Computed values

crystal, space group, system, theory, remark, result, experiment
HfNi2Si2, I4/mmm, "(100) surface, 5.6 Å film", SevenNet-l3i5 (machine-learned potential), -, surface energy 1.76 J/m², -
α-quartz silica, -, -, r2SCAN, -, lattice constant a 4.921 Å; lattice constant c 5.416 Å, "a = 4.913, c = 5.405 Å (α-quartz)"
ordered GaP0.75As0.25, "Cc, no. 9", "O_i^× center, 32-atom cell, μ_i = μ_i(pure element)", HSE06, doubtful: it includes the strain energy of another functional's geometry, formation energy -1.13 eV, -
indium gallium aluminum antimonide InGaAlSb3, "Pm, no. 6", "Zn_Al center (site 2 of 2), 1 of 4 replaced", PBEsol, -, substitution energy 0.37 eV, -
Sr3PtAl3Sn2, P-62m, -, PBEsol, -, density of states within about 0.4 eV of the Fermi level 0.449 states/eV per atom, -
intermetallic Sc5AuAl4, "P4/mmm, no. 123", "V_Sc^× center (site 3 of 3), 40-atom simulation cell", r²SCAN-L, -, density of states within about 0.4 eV of the Fermi level 0.592 states/eV per atom, -
Hf15TiZn4Ge4C8, P3m1, -, PBEsol, -, density of states within about 0.4 eV of the Fermi level 0.439 states/eV per atom, -
Nb4AlGeC2, "P-6m2, no. 187", "Nb_Ge^× center, 32-atom simulation cell", HSEsol, -, density of states within about 0.4 eV of the Fermi level 0.311 states/eV per atom, -
barium lanthanum iron oxide BaLaFeO4, "I4mm, no. 107", "(100) slab, 3.8 Å thick film", HISS, doubtful: this k-mesh is coarse for a metal, ionization potential 5.97 eV, -
strontium nickel aluminum germanide Sr3NiAl3Ge2, "P31m, no. 157", "V_Al^× center, 27-atom simulation cell", r2SCAN, -, mean outward shift of the defect site's first shell of neighbours 0.250 Å; largest shift of a host atom 0.437 Å, -
lanthanum platinum arsenide La2PtAs, "Cmcm, no. 63", -, r2SCAN, -, density of states within about 0.2 eV of the Fermi level 0.683 states/eV per atom, -
ordered Hf0.75Ti0.25SeTe, "P3m1, no. 156", "Ti_Te^× center (site 2 of 4), 36-atom cell, μ_i = μ_i(pure element)", optB88-vdW, doubtful: it includes the strain energy of another functional's geometry, formation energy 3.21 eV, -